First-principles data

compound	space group	case	functional	remark	WF [eV]
Al₂GaInSb₄ (010)	Cm	6.6 Å thin film	DFT (PBEsol)	doubtful	4.79